Calculated properties

With HSE03, we obtain for Ga₂Al₃As₅ in Cm, #8 (-1.6% uniaxial strain along [100]) a calculated bandgap energy of 1.79 eV.